DFT results

| formula | symmetry | system | theory | remark | defect formation energy [eV] |
|---|---|---|---|---|---|
| tetragonal AlTa$_{5}$Si$_{2}$ | I4/mcm | neutral antisite tantalum on the aluminum sublattice (TaAl), pure-element reservoirs, 32-atom supercell | r2SCAN meta-GGA | - | 2.82 |
| tetragonal HgRb$_{2}$C$_{4}$N$_{4}$ | I4$_{1}$/amd | neutral antisite carbon on the nitrogen sublattice (CN), pure-element reservoirs, 44-atom supercell | MACE-MPA-0 (machine-learned potential) | - | 3.24 |
| orthorhombic Ni$_{3}$Fe$_{5}$ | Cmmm | neutral nickel-site vacancy (VNi) (next to 10 Fe and 2 Ni), 32-atom cell, Ni-rich growth conditions | DFT (PBEsol) | - | 2.31 |
| La2ScZn | P4mm | neutral H interstitial, 32-atom cell, from the pure elements | SOGGA | doubtful: it includes the strain energy of another functional's geometry | -0.92 |